According to r2SCAN ΔSCF on r2SCAN+rVV10 geometries, a surface Ti atom (bonded to 5 O, and to C of the adsorbate; 0.7 Å below the adsorbate-free surface's top heavy atom) beside intact adsorbed AlMe3 on bare TiO2 anatase (101) surface (θ = 0.86 nm⁻²) (remark: its lab check passed, but had no case like this; less sure, as electrons probably drifted into a level that the hole pulls down; less sure for a transition metal in a compound) has a core-level Ti 2p3/2 binding-energy shift (relative to the substrate's own line) of -0.17 eV and a final-state (screening) part of the Ti 2p3/2 shift (relative to the substrate's own line) of -0.17 eV.